Simulation summary

r2SCAN+D3(BJ) predicts that a free-standing 2D crystal of cadmium(II) chloride (space group R3̄m, No. 166) (number of layers: 3) has an electron affinity χ of 4.08 eV. r2SCAN predicts that an ordered In₀.₈Ga₀.₂Sb(100) slab (space group I4̄m2, No. 119) (9.3 Å slab) has a nearest-neighbor distance averaged over all atoms of 2.776 Å, a film thickness t from the outermost nuclear positions of 7.644 Å and a shortest nearest-neighbor distance of 2.644 Å. PBE+D3(BJ) gives a free-standing 2D crystal of CdI2-type platinum(IV) selenide (number of layers: 4) a WF of 4.75 eV. PBEsol gives a L10 NiFe(110) slab (10.7 Å slab) (remark: doubtful: the k-mesh, or the interpolation on it, may be too coarse) a N(E) within ~0.2 eV of EF of 0.969 states/eV per atom and a spin polarization P close to the Fermi level of -52.92 %.